Calculated properties

| Formula | Symmetry | System | Method | Result |
|---|---|---|---|---|
| Ge₇Si₂₅ (001) surface | P1 | terminated by 4 Si over 4 Si, 4 Si and Ge₂Si₂, from the bulk band edges | r2SCAN | ionization potential 5.3 eV |
| SrHfO₃ (010) surface | Cmcm | terminated by O over Hf₂O₂, from the bulk band edges | HSE06 | electron affinity 0.9 eV |